GaIrU (P-62m, #189) by DFT (r2SCAN) → mean Bader effective charge QB of U 1.49 e, mean Bader effective charge QB of Ir -1.64 e, mean Bader effective charge QB of Ga 0.15 e
Rh7Ba3P2 (R-3m, #166) by DFT (r2SCAN) → mean Bader effective charge QB of Ba 1.16 e, mean Bader effective charge QB of Rh -0.50 e, mean Bader effective charge QB of P 0.01 e
Ca3(PO4)2 (R-3m) by DFT (r2SCAN) → mean Bader effective charge QB of Ca 1.66 e, mean Bader effective charge QB of P 3.88 e, mean Bader effective charge QB of O -1.59 e
ScAgO2 (P63/mmc, #194) by DFT (r2SCAN) → mean Bader effective charge QB of Ag 0.52 e, mean Bader effective charge QB of Sc 2.09 e, mean Bader effective charge QB of O -1.31 e
MnVP (P-62m, #189) by DFT (r2SCAN) → mean Bader effective charge QB of V 1.10 e, mean Bader effective charge QB of Mn 0.37 e, mean Bader effective charge QB of P -1.46 e
BiSc3Sb2 (Immm, #71) by r2SCAN+rVV10 → mean Bader effective charge QB of Sc 1.57 e, mean Bader effective charge QB of Bi -1.49 e, mean Bader effective charge QB of Sb -1.61 e
ScPt2Ga (P63/mmc) by DFT (r2SCAN) → mean Bader effective charge QB of Sc 1.73 e, mean Bader effective charge QB of Pt -1.18 e, mean Bader effective charge QB of Ga 0.64 e
CrCoCuF6 (P-31c, #163) by r2SCAN+U → mean Bader effective charge QB of Cu 0.95 e, mean Bader effective charge QB of Co 1.54 e, mean Bader effective charge QB of Cr 2.00 e, mean Bader effective charge QB of F -0.75 e
Ga4Pt4La3 (Immm, #71) by DFT (r2SCAN) → mean Bader effective charge QB of La 1.56 e, mean Bader effective charge QB of Pt -1.45 e, mean Bader effective charge QB of Ga 0.28 e
YLiSiO4 (P21/c, #14) by DFT (r2SCAN) → mean Bader effective charge QB of Li 0.90 e, mean Bader effective charge QB of Y 2.29 e, mean Bader effective charge QB of Si 3.30 e, mean Bader effective charge QB of O -1.62 e
Sn5In2Ir5 (I4mm, #107) by DFT (r2SCAN) → mean Bader effective charge QB of Ir -1.04 e, mean Bader effective charge QB of In 0.74 e, mean Bader effective charge QB of Sn 0.74 e
fcc RhH by DFT (r2SCAN) → mean Bader effective charge QB of Rh 0.12 e, mean Bader effective charge QB of H -0.12 e
AlKTe2 (I4/mcm, #140) by r2SCAN+rVV10 → mean Bader effective charge QB of K 0.80 e, mean Bader effective charge QB of Al 1.99 e, mean Bader effective charge QB of Te -1.39 e
PdCo3Sb12 (R-3, #148) by DFT (r2SCAN) → mean Bader effective charge QB of Co -0.22 e, mean Bader effective charge QB of Pd -0.55 e, mean Bader effective charge QB of Sb 0.10 e
CaBi2F8 (I4/mmm) by DFT (r2SCAN) → mean Bader effective charge QB of Ca 1.71 e, mean Bader effective charge QB of Bi 2.29 e, mean Bader effective charge QB of F -0.79 e
InFeNb6 (Pm-3, #200) by DFT (r2SCAN) → mean Bader effective charge QB of Nb 0.27 e, mean Bader effective charge QB of Fe -0.73 e, mean Bader effective charge QB of In -0.89 e
Rh4Hf3Sc (Pmmm, #47) by DFT (r2SCAN) → mean Bader effective charge QB of Sc 1.58 e, mean Bader effective charge QB of Hf 1.62 e, mean Bader effective charge QB of Rh -1.61 e
AuPt2Ba6N (R3, #146) by DFT (r2SCAN) → mean Bader effective charge QB of Ba 1.09 e, mean Bader effective charge QB of Pt -1.71 e, mean Bader effective charge QB of Au -1.29 e, mean Bader effective charge QB of N -1.84 e
RhAg2NaF6 (R-3, #148) by DFT (r2SCAN) → mean Bader effective charge QB of Na 0.91 e, mean Bader effective charge QB of Ag 0.80 e, mean Bader effective charge QB of Rh 1.66 e, mean Bader effective charge QB of F -0.69 e
C10H17NO5S (P-1, #2) by r2SCAN+rVV10 → mean Bader effective charge QB of C 0.28 e, mean Bader effective charge QB of H 0.07 e, mean Bader effective charge QB of O -1.28 e, mean Bader effective charge QB of N -1.42 e, mean Bader effective charge QB of S 3.82 e
Cu6Ag6Sb4SeS12 (I-43m, #217) by DFT (r2SCAN) → mean Bader effective charge QB of Ag 0.36 e, mean Bader effective charge QB of Cu 0.60 e, mean Bader effective charge QB of Sb 1.11 e, mean Bader effective charge QB of Se -0.65 e, mean Bader effective charge QB of S -0.79 e
SnP2 (Pa-3) by DFT (r2SCAN) → mean Bader effective charge QB of Sn 1.15 e, mean Bader effective charge QB of P -0.57 e
AlPtNb6 (Pm-3, #200) by DFT (r2SCAN) → mean Bader effective charge QB of Nb 0.38 e, mean Bader effective charge QB of Pt -2.09 e, mean Bader effective charge QB of Al -0.19 e
PuCuTlBr5 (C2/c, #15) by r2SCAN+U → mean Bader effective charge QB of Tl 0.74 e, mean Bader effective charge QB of Cu 0.58 e, mean Bader effective charge QB of Pu 1.93 e, mean Bader effective charge QB of Br -0.65 e